Ga5AlN2P4 in P3m1, +1.6% biaxial strain in the (11-20) plane | SG4 | V/N: 17.3 A^3/atom